DFT results

At the SevenNet-0 (machine-learned potential) level, NbTaAsP (space group Pmm2) (2 + 2 superlattice) shows a bulk modulus of 169 GPa.

At the DFT (r2SCAN) level, AlCuCoV (space group P4mm) shows a magnetic moment of 0.43 μB per atom.